DFT results

| Formula | Symmetry | Method | Result |
|---|---|---|---|
| Zr2AuIn | I4/mmm | DFT (r2SCAN) | orbital-resolved DOS at E_F for Zr 4d (eV⁻¹ per Zr atom) 1.08; orbital-resolved DOS at E_F for Au 5d (eV⁻¹ per Au atom) 0.15; orbital-resolved DOS at E_F for In 5s (eV⁻¹ per In atom) 0.019; orbital-resolved DOS at E_F for In 5p (eV⁻¹ per In atom) 0.32 |
| Ba4AlSb4 | P4_2/nmc, No. 137 | r²SCAN+rVV10 | orbital-resolved DOS at E_F for Ba 5d (eV⁻¹ per Ba atom) 0.24; orbital-resolved DOS at E_F for Al 3p (eV⁻¹ per Al atom) 0.009; orbital-resolved DOS at E_F for Sb 5s (eV⁻¹ per Sb atom) 0.007; orbital-resolved DOS at E_F for Sb 5p (eV⁻¹ per Sb atom) 1.23 |